Simulation summary

crystal	space group	case	method	remark	net magnetization [μB per atom]	lab value
MnFe₂Pt₃ intermetallic	No. 123	-	hybrid DFT (HSE06)	not the ground state	2.1	-
Sr2IrRuFe2Si4	C222	-	DFT (r2SCAN)	-	0.3	-
Ti₃Mn₂Fe intermetallic	No. 123	-	optB88-vdW+SOC	-	0.1	-
ZrVSe₃Te	No. 156	-	DFT (LDA)	-	0.1	-
Na₂MnSnI₆ (sodium manganese tin iodide)	No. 146	-	hybrid DFT (HSE06)	-	0.5	-
VSSe	No. 156	-	HSE06+D3(BJ)	-	0.3	-
Mn4Pd3Cu	P4/mmm	-	DFT (r2SCAN)	not the ground state	2.2	-
HfFe₃Al₂ intermetallic	No. 65	-	DFT (r2SCAN)	doubtful: the cell isn't fully relaxed	0.8	-
corundum-type divanadium trioxide	-	-3.6% (101̄0) biaxial strain	hybrid DFT (HSE06)	-	0.8	-
Ti₃Mg₂ intermetallic	No. 166	-2.4% (0001) biaxial strain	r²SCAN+D3(BJ)	-	0.4	-
Li₃CeBi₂ intermetallic	No. 164	-	DFT-PBEsol	-	0.2	-
TiV₂CN₂	No. 156	cell parameters taken from TiW₂CN₂	r²SCAN+rVV10	-	0.3	-
FeGa intermetallic	No. 63	-	vdW-DF2	not the ground state	0.9	-
TiMn2Ga	Fm-3m	+2.4% biaxial strain in the (001) plane	DFT (LDA)	-	0.7	-
Sr2CuCoSi2	P-4m2	-	r²SCAN+rVV10	-	0.2	-
PtNi3O6	R3	+2% biaxial strain in the (0001) plane	AM05	-	0.0	-
MnHgSe2	R-3m	-	WC	-	0.7	-
γ′-trinickel aluminide	No. 221	(110) in-plane biaxial strain of +3.6%, no out-of-plane cell relaxation	r²SCAN+rVV10	-	0.2	unstrained Ni3Al (Pm-3m): saturation moment per atom 0.0563 μB (magnetization measurement)
TaVMoCu	F-43m	-	vdW-DF2	-	0.1	-
MgFe₂O₃ (magnesium iron oxide)	No. 71	-	DFT (r2SCAN)	-	1.3	-
CuNiGe₃O₈	No. 8	-1.5% (100) biaxial strain	HISS	-	0.2	-
WVSe₃Te	No. 156	-	r²SCAN+rVV10	-	0.2	-
VPb₂Br₆ (vanadium lead bromide)	No. 12	-	PBEsol+SOC	-	0.3	-
MnFe3Co2Ni2	C222	-	DFT-PBEsol	doubtful	0.9	-
Eu₂Pd₄AsP₃	No. 38	-	DFT (r2SCAN)	-	1.3	-
Cr6AlSi	P4/mmm	-	optB88-vdW	doubtful	0.6	-
IrCoNi2Si2	P4mm	-	hybrid DFT (HSE06)	-	0.3	-
MoN₂F₄	No. 2	uniaxial strain ε = +0.8% along [100]	DFT (LDA)	-	0.3	-
Fe7Al2	P-3m1	-	PBEsol+SOC	-	1.5	-
Mg₆NbV₂Pb₃ intermetallic	No. 12	-	vdW-DF-C09	-	0.4	-
PdMn7	Fm-3m	-	DFT (r2SCAN)	doubtful	2.4	-
CrGe	P213	+1% biaxial strain in the (001) plane	HISS	-	2.0	-